At the r²SCAN shifted to the HSE06 gap level, monoclinic CaBiO₂F [#11] shows a refractive index extrapolated to infinite wavelength of 1.96, an electronic dielectric constant of 3.84, an index of refraction at 589 nm of 2.03, a static electronic birefringence of 0.102, a birefringence at a wavelength of 589 nm of 0.120 and an Abbe coefficient of 19.
According to r2SCAN, Gd4N2S3 [C2/m] has a formation energy from the elements of -2.2 eV atom⁻¹.